bare β-Si₃N₄ (0001) surface, C atom (in C8H12Pt; bonded to H and 2 C, and to Si of the surface) of reacted Pt(MeCp)Me3 (split into C9H15Pt (on N and Si) and H (on N)), adsorbate coverage of 0.67 per nm² by HSE06 ΔSCF on r2SCAN+rVV10 geometries (remark: its lab check passed, but had no case like this; the surface is metastable, as it has a lower form; other products may be lower) -> C 1s binding energy (referenced to the vacuum level of the adsorbate-free surface, calibrated to one measured line) 289.90 eV
HfO₂(-111) (monoclinic, hydroxylated, 2.3 terminal OH + 2.3 bridging OH + 2.3 H₂O per nm²), C atom (bonded to 3 H and O) of intact adsorbed MeOH, adsorbate coverage of 0.76 per nm² by HSE06 ΔSCF on r2SCAN+rVV10 geometries (remark: its lab check passed, but had no case like this) -> C 1s binding energy (referenced to the vacuum level of the adsorbate-free surface, calibrated to one measured line) 292.08 eV